DFT results

With HSEsol, we obtain for TaNbPd₄ (Cmmm) (under biaxial strain of +2% in the (001) plane, other dimensions fixed) a density of states within about 0.2 eV of the Fermi level of 0.353 states/eV per atom, an energy relative to the unstrained cell of 20.43 meV/atom and a mean in-plane stress, positive in tension of 10.06 GPa.
With DFT-r2SCAN, we obtain for LaMnP₂ (R3̄m) (using the LaTiP₂ cell parameters) a density of states within about 0.2 eV of the Fermi level of 0.626 states/eV per atom, a mean Fermi velocity of 4.679 10⁵ m/s, a spin polarisation near the Fermi level of 63.60 % and a largest spin moment on one atom of 3.759 μB.
Calculations on Y₂TiNiSi₂ (P4̄m2) with DFT-PBEsol yield a density of states within about 0.2 eV of the Fermi level of 0.958 states/eV per atom, a spin polarisation near the Fermi level of -16.89 % and a largest spin moment on one atom of 0.192 μB.
Calculations on Mo₄WAl (C2/m) (under biaxial strain of +2% in the (001) plane, other dimensions fixed) with DFT-PBEsol yield a density of states within about 0.2 eV of the Fermi level of 0.597 states/eV per atom, an energy relative to the unstrained cell of 21.28 meV/atom and a mean in-plane stress, positive in tension of 10.62 GPa.
Calculations on Re2IrNi3Ga2 (P-4m2) (on the lattice of Mn2IrNi3Ga2) with DFT (LDA) yield a density of states within about 0.2 eV of the Fermi level of 0.953 states/eV per atom.
Calculations on InTe (Fm-3m) (-2% uniaxial strain along [110]) with DFT-PBEsol yield a density of states within about 0.2 eV of the Fermi level of 0.459 states/eV per atom, a mean Fermi velocity of 10.09 10⁵ m/s, an energy relative to the unstrained cell of 1.852 meV/atom and a uniaxial stress, positive in tension of -0.990 GPa.
Calculations on Ti2Co3Al2 (R3m) with DFT-PBEsol yield a density of states within about 0.2 eV of the Fermi level of 1.016 states/eV per atom and a largest spin moment on one atom of 0.741 μB.
Calculations on Cr3Pt7 (C2/m) with DFT-PBEsol yield a density of states within about 0.2 eV of the Fermi level of 1.128 states/eV per atom, a spin polarisation near the Fermi level of 60.78 % and a largest spin moment on one atom of 2.692 μB. In the lab, Cr0.3Pt0.7 (alloy, Cu3Au type, Pm-3m) shows an ordered moment of 2.56 μB (for Cr, 298 K, Cr moment assumed equal on Cr and Pt sites, neutron diffraction and magnetization).